Calculated properties

MgPt2 (space group C2/m) | DFT-r2SCAN | permittivity at 633 nm (ε1): -5.1 | permittivity at 633 nm (ε2): 18
YAg2ScSe4 (space group P2/m, No. 10) | r2SCAN shifted to the HSE06 gap | refractive index at 589 nm (perpendicular to the bc plane): 2.96 | refractive index at 589 nm (along c): 3.13 | refractive index at 589 nm (along b): 3.16
Zr4In2BN (space group P-3m1, No. 164) | DFT-r2SCAN | mean Bader basin volume (Zr): 15.2 Å³ | mean Bader basin volume (In): 29.5 Å³ | mean Bader basin volume (B): 16.4 Å³ | mean Bader basin volume (N): 13.2 Å³
K2Cd2Te2Se (space group C2/m, No. 12) | DFT-HSE06 | calculated least direct gap: 2.27 eV | calculated band gap with spin-orbit coupling: 2.05 eV | calculated least direct gap with spin-orbit coupling: 2.05 eV